Computed values

At the optPBE-vdW level, tetragonal Hg2AgBSe4 (I-4, tetragonal) (+1.6% biaxial strain in the (001) plane) shows an atomic volume of 25.6 Å3/atom.